First-principles data

r²SCAN run on Zr4CN [Imma, no. 74] (remark: the magnetic order is undecided) finished: total magnetic moment per atom = 0.07 μB per atom
r²SCAN run on NbPdGe [Pnma, no. 62] finished: total magnetic moment per atom = 0.00 μB per atom
r²SCAN run on Ca2Pt8Si [Amm2, no. 38] finished: total magnetic moment per atom = 0.00 μB per atom
r²SCAN run on HoZr3Ir2 [Fd-3m, no. 227] (remark: 4f moments left out) finished: total magnetic moment per atom = 0.00 μB per atom